[MACE-MPA-0+D3(BJ) (machine-learned potential)] AlBiS3 in P3m1, #156: volume = 23.6 Å³/atom
[DFT (PBEsol)] cubic ZnS, neutral O at an interstitial site, 32-atom supercell: largest shift of a host atom = 0.477 Å
[r2SCAN meta-GGA] R-Nb2O5: shortest distance between two atoms = 1.778 Å
[PET-OMat-S (machine-learned potential)] SnNiAg2 in Pmn21, #31, (100) surface, slab thickness = 4.6 Å: surface energy = 0.66 J/m2
[DFT (PBE)] ordered Ba0.75Sr0.25 in Fm-3m, #225, neutral missing Sr atom, 32-atom supercell: density of states within about 0.4 eV of the Fermi level = 1.191 states/eV per atom
[PET-OMat-S (machine-learned potential)] ThSbTe in P4/nmm, #129, neutral Te antisite on the Th site, pure-element reservoirs, 24-atom supercell: defect formation energy = 3.38 eV
[DFT (PBE)] D019 Mg0.75Cd0.25, (0001) surface, slab thickness = 5.1 Å: surface energy = 0.56 J/m2
[DFT (PBEsol)] AlGa5P2As4 in Pm, #6, neutral missing As atom (site 2 of 4), 24-atom supercell: calculated gap between filled and empty levels = 0.000 eV